Computed values

Ni5RhIn3Sn3 in Pmm2 by DFT-r2SCAN → absorption cross section per unit volume of a small sphere in water from 400 to 700 nm 21 μm²/μm³, absorption cross section per unit volume of a small sphere in water from 700 to 1350 nm 4.0 μm²/μm³
ZrTaB4 in P6/mmm by DFT-r2SCAN → absorption cross section per unit volume of a small sphere in water from 400 to 700 nm 19 μm²/μm³, absorption cross section per unit volume of a small sphere in water from 700 to 1350 nm 4.5 μm²/μm³
Sc2Ir5B2P in P4/mbm by DFT-r2SCAN → absorption cross section per unit volume of a small sphere in water from 400 to 700 nm 11 μm²/μm³, absorption cross section per unit volume of a small sphere in water from 700 to 1350 nm 5.0 μm²/μm³
SrPdAgZn in R3m by DFT-r2SCAN → absorption cross section per unit volume of a small sphere in water from 400 to 700 nm 34 μm²/μm³, absorption cross section per unit volume of a small sphere in water from 700 to 1350 nm 6.4 μm²/μm³